Simulation summary

Q: What does r²SCAN molecular dynamics give for the selenium recoil atom in tungsten diselenide (2H phase, W coordination 3, 150 atoms, 0 K, r2SCAN+rVV10 a and c, Miller-Bravais recoil direction [-1 0.04 0.96 0.42], 4° from the nearest bond, impact parameter 0.2 Å relative to the W atom 2.5 Å ahead, one trajectory, recoil energy 35.7 eV)?
A: The time of maximum E_pot is 131.6 fs, the PKA displacement magnitude Δr at maximum E_pot is 2.35 Å, the d_min(Se–Se) reached in the cell is 2.00 Å, the minimum Se–W distance reached in the cell is 1.53 Å and the d_min(W–W) reached in the cell is 2.21 Å.